DFT results

PBEsol ΔSCF on r²SCAN+rVV10 geometries run on Ru(0001), with a quarter layer of O in hcp hollows (2×2), surface Ru atom (bonded to 9 Ru, and to F of the adsorbate; 1.2 Å below the adsorbate-free surface's top heavy atom; one of 2 alike) beside reacted XeF2 (split into Xe (on Ru) and 2 × F (on Ru)), coverage 0.99 per nm² (remark: its lab check passed, but had no case like this; other products may be lower) finished: binding energy Eb of the ruthenium 3d5/2 level with respect to the Fermi energy after calibration to one experimental line = 280.08 eV, Ru 3d5/2 core-level shift with respect to the substrate line = 0.09 eV